compound, symmetry, case, theory, result
Cu2BS3, Cc, "(110) surface plane, a half layer of CuS termination above Cu and, on the other side, a half layer of CuS termination above CuS and S", r²SCAN, mean surface energy 0.62 J/m²; mean tensile surface stress averaged over directions 0.4 N/m
TiP-type HfP, P6_3/mmc, "(10-11) surface plane, Hf termination above P and, on the other side, P termination above Hf and P", r²SCAN, mean surface energy 1.66 J/m²; mean tensile surface stress averaged over directions 1.0 N/m
Co4Al3Ge, Pmmm, "(011) surface plane, a half layer of CoAl termination above CoAl and CoGe", r²SCAN, mean surface energy 2.49 J/m²; mean tensile surface stress averaged over directions 2.5 N/m
CsNO3, P3_1, "(10-10) surface plane, O termination above O and O", r²SCAN, mean surface energy 0.17 J/m²; filled surface states above valence top 0.48 eV; mean tensile surface stress averaged over directions 0.1 N/m
Sc2Te, Pnma, "(101) surface plane, Te termination above Sc and Te and, on the other side, Sc termination above Sc", r²SCAN, mean surface energy 0.98 J/m²; mean tensile surface stress averaged over directions 0.5 N/m
BaTa4O6, P4/mmm, "(101) surface, ending in TaO2 over TaO2 and BaTa and, on the other side, ending in TaO2 over BaTa", r²SCAN, mean surface energy 1.94 J/m²; mean tensile surface stress averaged over directions 1.5 N/m
CrNb3S6, P6_322, "(10-11) surface plane, Nb termination above S, S, Nb, S and Cr and, on the other side, S termination above S, Nb, S, S, Nb, S, S, Nb, S and Cr", r²SCAN, mean surface energy 1.50 J/m²; mean tensile surface stress averaged over directions 0.6 N/m
HfZr3Ru4, R-3m, "(0001) surface plane, Zr termination above Ru, Zr, Ru and Hf and, on the other side, Ru termination above Zr, Ru and Hf", r²SCAN, mean surface energy 2.61 J/m²; mean tensile surface stress averaged over directions 2.7 N/m
LaPt2In, P6_3/mmc, "(10-13) surface plane, In termination above LaPt2 and, on the other side, LaPt2 termination above In", r²SCAN, mean surface energy 1.04 J/m²; mean tensile surface stress averaged over directions 1.2 N/m
SrAu2ZnSn, I-4m2, "(101) surface plane, Zn termination above Au and, on the other side, Sr termination above Sn", r²SCAN, mean surface energy 0.81 J/m²; mean tensile surface stress averaged over directions -0.2 N/m
In3AlO6, R-3, "(11-20) surface plane, a half layer of O termination above O and 2 In and, on the other side, a half layer of O termination above In and 2 O", r²SCAN, mean surface energy 1.50 J/m²; filled surface states above valence top 1.50 eV; empty surface states below conduction bottom 0.58 eV; mean tensile surface stress averaged over directions 1.2 N/m
InNb2O6, C2/m, "(20-3) surface plane, 2 O (out of InO4) termination above O and, on the other side, InO2 (out of InO4) termination above O", r²SCAN, mean surface energy 0.30 J/m²; mean tensile surface stress averaged over directions 1.8 N/m